Computed values

| formula | case | functional | remark | result |
|---|---|---|---|---|
| clean tungsten (110) surface | ordered monolayer of the sulfonic acid C8H18O3S (R-SO3H → RSO3* + ½ H2, R = octyl), 4.04 molecules/nm², 2 per cell | r2SCAN+rVV10 on rev-vdW-DF2 geometries | not checked against measurements | per-molecule reaction energy ΔEr (from the uncoated surface and gaseous reactant, ΔEr < 0 favorable) -3.26 eV; WF of the uncoated surface 5.02 eV |
| clean copper (100) surface | ordered monolayer of the thiol C6H6S (R-SH → RS* + ½ H2, R = phenyl), 4.51 molecules/nm², 2 per cell | r2SCAN+rVV10 on rev-vdW-DF2 geometries | not checked against measurements; without the metal adatoms that real thiolates bind | per-molecule reaction energy ΔEr (from the uncoated surface and gaseous reactant, ΔEr < 0 favorable) -2.07 eV |
| clean gold (111) surface | ordered monolayer of the phosphonic acid C18H39O3P (R-PO(OH)2 → RPO3H* + ½ H2, R = octadecyl), 4.58 molecules/nm², 1 per cell | optB88-vdW on rev-vdW-DF2 geometries | not checked against measurements; without the herringbone reconstruction | per-molecule reaction energy ΔEr (from the uncoated surface and gaseous reactant, ΔEr < 0 favorable) -2.65 eV |
| clean cobalt (0001) surface | ordered monolayer of the phosphonic acid C8H19O3P (R-PO(OH)2 → RPO3H* + ½ H2, R = octyl), 3.81 molecules/nm², 1 per cell | rev-vdW-DF2 | not checked against measurements | per-molecule reaction energy ΔEr (from the uncoated surface and gaseous reactant, ΔEr < 0 favorable) -2.22 eV; areal reaction energy ΔE/A (uncoated surface and gas as reference, ΔE < 0 favorable) -8.5 eV/nm²; WF of the uncoated surface 5.22 eV |
| adsorbate-free monoclinic ZrO2(-111) surface | ordered monolayer of the phosphonic acid C4H11O3P (R-PO(OH)2 → RPO3H* + H*, R = butyl, H* on a surface anion), 2.25 molecules/nm², 1 per cell | rev-vdW-DF2 | not checked against measurements; protons moved, so the layer isn't quite the equation's product | per-molecule reaction energy ΔEr (from the uncoated surface and gaseous reactant, ΔEr < 0 favorable) -3.75 eV; areal reaction energy ΔE/A (uncoated surface and gas as reference, ΔE < 0 favorable) -8.5 eV/nm² |
| pristine TiN(100) | ordered monolayer of the amine C12H27N (R-NH2 → RNH2*, R = dodecyl), 4.48 molecules/nm², 2 per cell | optB88-vdW on rev-vdW-DF2 geometries | not checked against measurements | per-molecule reaction energy ΔEr (from the uncoated surface and gaseous reactant, ΔEr < 0 favorable) -2.21 eV |
| bare Cu2O(111) | ordered monolayer of the phosphonic acid C6H6F9O3P (R-PO(OH)2 → RPO3H* + H*, R = 1H,1H,2H,2H-perfluorohexyl, H* on a surface anion), 3.23 molecules per nm², 1 per cell | rev-vdW-DF2 | not checked against measurements; a non-stoichiometric surface may be more stable; includes a rearrangement of the surface | per-molecule reaction energy ΔEr (from the uncoated surface and gaseous reactant, ΔEr < 0 favorable) -2.64 eV; areal reaction energy ΔE/A (uncoated surface and gas as reference, ΔE < 0 favorable) -8.5 eV/nm² |
| clean ruthenium (0001) surface | ordered monolayer of the phosphonic acid C10H6F17O3P (R-PO(OH)2 → RPO3* + H2, R = 1H,1H,2H,2H-perfluorodecyl), 2.27 molecules/nm², 1 per cell | rev-vdW-DF2 | not checked against measurements | per-molecule reaction energy ΔEr (from the uncoated surface and gaseous reactant, ΔEr < 0 favorable) -2.27 eV; areal reaction energy ΔE/A (uncoated surface and gas as reference, ΔE < 0 favorable) -5.1 eV/nm²; WF of the uncoated surface 5.34 eV |